DFT results

Formula	Symmetry	Case	Method	Formation enthalpy [eV per atom]	expt.
zinc metagermanate ilmenite	-	-	r²SCAN	-1.75	-
Ga2Mn	P4/mmm	-	r²SCAN	-0.16	-
V6Cr7LaO18	R3	-	HSE	-2.46	-
BeTaB	P-6m2	-	r²SCAN	-0.73	-
Mg3B2N4	P21/m	-	r²SCAN	-1.06	-
Ti2PN	Pbam	-	r²SCAN+rVV10	-1.53	-
perovskite potassium vanadium trifluoride	-	-	r²SCAN+U	-3.07	-
Mn4N3	P21	-	r²SCAN	-0.47	-
simple cubic elemental bismuth	Pm-3m	NM calculation	r²SCAN+rVV10	0.05	-
HfNiBeS4	R-3m	-	r²SCAN+rVV10	-1.19	-
hexagonal yttrium manganate	P63cm	-	r²SCAN	-3.04	-
NaAgXeO2	P-1	-	r²SCAN	-0.63	-
CoBSe3	C2/m	-	r²SCAN+rVV10	-0.15	-
nickel sulphide	Pmma	-	r²SCAN+rVV10	-0.28	NiS (millerite, R3m): formation enthalpy -82 kJ/mol (298.15 K)
SiAs2Se7	P2/c	-	r²SCAN+rVV10	-0.13	-
Mn3Co2Ga	Cmmm	-	r²SCAN	-0.23	-
SnAuCu5Ge	Pmm2	-	r²SCAN	0.03	-
diamond cubic elemental silicon	-	-	HSE	0.00	-
calcium metaborate	Pccn	-	r²SCAN	-2.87	CaB2O4 (Pbcn): formation enthalpy -2022.1 kJ/mol (298 K)
PdN2O2F4	Cmce	-	r²SCAN	-0.73	-
MoSc4B4O3	P-3m1	-	r²SCAN	-1.95	-
NbLi4O5	P-1	-	HSE	-2.18	-
PdNi6Co	Fm-3m	-	r²SCAN	0.03	-
SnZn3Ti2	Pmc21	-	r²SCAN	-0.26	-
SnNi3O5	C2/c	-	r²SCAN+U+rVV10	-1.39	-
AgSbTeS	C2/m	-	vdW-DF3-opt2	-0.10	-
Hf5B2	P-6m2	-	r²SCAN	-0.46	-
NiAs-type TiSe	P63/mmc	-	r²SCAN	-1.25	TiSe (phase not stated): formation enthalpy -222 kJ/mol, or -1.15 eV/atom (298.15 K, provisional value, uncertainty 42 kJ/mol, phase homogeneity range uncertain, calorimetry)
Sr3O(O2)3	P63/mcm	-	r²SCAN	-1.76	-
ScRuN	Pmma	no spin	r²SCAN	-1.29	-
FeSc4Si	I422	-	r²SCAN	-0.30	-
FeBi2O5	Pmc21	-	r²SCAN+U	-1.32	-